Computed values

Q: What does DFT (r2SCAN) give for Si and Zr on each other's sites in benitoite-type BaZrSi3O9 (charge: 0)?
A: The energy to exchange two nearby atoms is 3.03 eV.

Task: estimate the DFT (r2SCAN) result for Mg and Mo on each other's sites in layered hexagonal MgMoN2 (charge: 0).
Answer: energy to exchange two nearby atoms 5.75 eV

Task: estimate the r2SCAN+U result for Fe and Sr on each other's sites in Ruddlesden–Popper Sr2FeO3F (charge: 0).
Answer: energy to exchange two nearby atoms 4.29 eV

Q: What does DFT (r2SCAN) give for Al and Fe on each other's sites in Fe5Al6 [Immm] (charge: 0)?
A: The energy to exchange two nearby atoms is 0.77 eV.

Task: estimate the DFT (r2SCAN) result for Ta and Y on each other's sites in M-YTaO4 [C2/c] (charge: 0).
Answer: energy to exchange two nearby atoms 2.54 eV

Task: estimate the DFT (r2SCAN) result for Ba and Sr on each other's sites in Ba2SrIrO6 [C2/m, No. 12] (charge: 0).
Answer: energy to exchange two nearby atoms 1.34 eV

Q: What does r2SCAN+rVV10 give for Cd and Zn on each other's sites in Cd2Zn2TeSe3 [C2, No. 5] (charge: 0)?
A: The energy to exchange two nearby atoms is 0.10 eV.

Q: What does DFT (r2SCAN) give for Ba and Cr on each other's sites in BaCrS2 [P4/nmm] (charge: 0) (remark: ends as another defect, in which an exchanged atom lies far from the site that it was given)?
A: The energy to exchange two nearby atoms is 4.23 eV.

Task: estimate the DFT (r2SCAN) result for Ge and Mn on each other's sites in L21 Rh2MnGe (charge: 0).
Answer: energy to exchange two nearby atoms 0.98 eV

Task: estimate the DFT (r2SCAN) result for Pd and Te on each other's sites in Pd5Te [C2/m] (charge: 0).
Answer: energy to exchange two nearby atoms 0.78 eV

Task: estimate the r2SCAN+rVV10 result for As and In on each other's sites in ordered InAs0.25P0.75 [Amm2, No. 38] (charge: 0).
Answer: energy to exchange two nearby atoms 3.24 eV

Q: What does DFT (r2SCAN) give for In and Rh on each other's sites in Rh3In2S2 shandite (charge: 0)?
A: The energy to exchange two nearby atoms is 3.29 eV.

Q: What does DFT (r2SCAN) give for Ga and Ti on each other's sites in Ti3GaC2 [P63/mmc] (charge: 0)?
A: The energy to exchange two nearby atoms is 4.72 eV.

Q: What does r2SCAN+rVV10 give for Ge and S on each other's sites in beta-GeS2 [P21/c] (charge: 0) (remark: ends as another defect, in which an exchanged atom lies far from the site that it was given)?
A: The energy to exchange two nearby atoms is 2.99 eV.

Q: What does DFT (r2SCAN) give for C and Mg on each other's sites in antifluorite Mg2C (charge: 0) (remark: ends as another defect, in which an exchanged atom lies far from the site that it was given)?
A: The energy to exchange two nearby atoms is 5.07 eV.

Task: estimate the DFT (r2SCAN) result for Cu and Hf on each other's sites in Hf3Co8Cu [R3m, No. 160] (charge: 0).
Answer: energy to exchange two nearby atoms -0.77 eV

Q: What does DFT (r2SCAN) give for As and Cu on each other's sites in CuAsSe [Pbcn, No. 60] (charge: 0)?
A: The energy to exchange two nearby atoms is 1.22 eV.

Task: estimate the DFT (r2SCAN) result for Rh and Zn on each other's sites in double perovskite La2ZnRhO6 (charge: 0).
Answer: energy to exchange two nearby atoms 0.67 eV

Q: What does r2SCAN+rVV10 give for Sb and Te on each other's sites in Sb2TeSe2 [R3m] (charge: 0)?
A: The energy to exchange two nearby atoms is 0.97 eV.

Task: estimate the DFT (r2SCAN) result for As and In on each other's sites in Pd5InAs [P4/mmm, No. 123] (charge: 0).
Answer: energy to exchange two nearby atoms 2.35 eV

Task: estimate the r2SCAN+rVV10 result for O and Se on each other's sites in Te3SeO8 [P-1, No. 2] (charge: 0).
Answer: energy to exchange two nearby atoms 6.33 eV

Q: What does r2SCAN+rVV10 give for Cd and Cu on each other's sites in stannite-type Cu2CdSnTe4 (charge: 0)?
A: The energy to exchange two nearby atoms is 0.18 eV.

Task: estimate the DFT (r2SCAN) result for O and P on each other's sites in xenotime YPO4 [I41/amd] (charge: 0) (remark: ends as another defect, in which an exchanged atom lies far from the site that it was given).
Answer: energy to exchange two nearby atoms 13.69 eV

Task: estimate the DFT (r2SCAN) result for Ba and Ir on each other's sites in Ba4Ir3O10 [Cmce, No. 64] (charge: 0) (remark: ends as another defect, in which an exchanged atom lies far from the site that it was given).
Answer: energy to exchange two nearby atoms 5.52 eV

Q: What does r2SCAN+rVV10 give for Mo and W on each other's sites in WMoS4 [Amm2] (charge: 0)?
A: The energy to exchange two nearby atoms is 0.01 eV.

Task: estimate the DFT (r2SCAN) result for Te and Zn on each other's sites in ordered ZnTe0.2Se0.8 [I-4m2, No. 119] (charge: 0).
Answer: energy to exchange two nearby atoms 5.31 eV

Q: What does DFT (r2SCAN) give for Nb and O on each other's sites in NbO [Pm-3m, No. 221] (charge: 0) (remark: ends as another defect, in which an exchanged atom lies far from the site that it was given)?
A: The energy to exchange two nearby atoms is 3.61 eV.

Q: What does DFT (r2SCAN) give for Ac and Np on each other's sites in AcNpN3 [R-3c] (charge: 0)?
A: The energy to exchange two nearby atoms is 5.21 eV.

Task: estimate the DFT (r2SCAN) result for Pd and Sb on each other's sites in ullmannite-type PdSbSe (charge: 0).
Answer: energy to exchange two nearby atoms 2.27 eV

Task: estimate the DFT (r2SCAN) result for Ge and Pd on each other's sites in CaPd2Ge2 [I4/mmm, No. 139] (charge: 0).
Answer: energy to exchange two nearby atoms 1.20 eV

Q: What does DFT (r2SCAN) give for B and Zn on each other's sites in BaZn3(BO3)2F2 [P-3, No. 147] (charge: 0)?
A: The energy to exchange two nearby atoms is 2.52 eV.

Q: What does r2SCAN+rVV10 give for O and S on each other's sites in S8O [Pca2_1, No. 29] (charge: 0) (remark: ends as another defect, in which an exchanged atom lies far from the site that it was given)?
A: The energy to exchange two nearby atoms is 0.51 eV.